DFT results

harmonic transition-state theory on r²SCAN+rVV10//rev-vdW-DF2 predicts that N2* decomposition into 2 N* over N-covered, Si-terminated tetragonal MoSi2(112) (9.7 N/nm² before reaction) (surface cell area 1.24 nm²) (remark: the same calculation in rev-vdW-DF2 missed its lab check on clean surfaces' barriers; the surface itself rearranges; the layer rearranges into a lower form than its reference; the layer has a lower arrangement that the search missed; may include a further rebuilding of the surface) has a log10 of the site-normalized backward rate constant in s⁻¹ at unit coverages, 300 °C of -1.1. harmonic transition-state theory on r²SCAN+rVV10//rev-vdW-DF2 predicts that AlF2I(ads) → AlF2(ads) + I(ads) on IrAl(110) with mixed Al/Ir termination (remark: the same calculation in rev-vdW-DF2 missed its lab check on barriers; DFT didn't follow the whole path) has a log10 of the site-normalized backward rate constant in s⁻¹ at unit coverages, 300 °C of 8.3 and a log10 of the reactive sticking coefficient at 300 °C of 0.0.